Computed values

Crystal; Case; Functional; Remark; Adsorption energy before reaction (negative if bound) [eV]; Reaction energy (from the separated reactants to the separated products) [eV]; Reaction energy (from the separated reactants to the separated products, at the best site found) [eV]; Reaction energy (from the separated reactants to the adsorbed products, before desorption) [eV]; Desorption energy of the gaseous product [eV]
(101) face of α-cristobalite (SiO2) bearing 4.9 single silanols (≡Si–OH) per square nanometre; reaction O-H* + SnBr4 → O-SnBr3* + HBr (first ligand exchange), in-plane supercell area of 1.63 nm²; HSE06-D3(BJ)//r2SCAN+rVV10; not checked against measurements; -0.71; 0.38; 0.26; -0.17; 0.54